According to AM05, TiIr4Al3 in #139 (remark: doubtful: it includes the strain energy of another functional's geometry) has a ΔHf of -0.93 eV/atom.